DFT results

S + Bi system (two neutral atoms in free space), lowest state found, impact parameter b = 0, vs. Ecm | scalar-relativistic CCSD(T) (remark: not checked against measurements; lacks spin-orbit coupling, which matters here) | apsis of the collision at 1 eV: 1.853 Å | apsis of the collision at 3 eV: 1.782 Å | apsis of the collision at 10 eV: 1.629 Å | apsis of the collision at 30 eV: 1.415 Å | apsis of the collision at 100 eV: 1.124 Å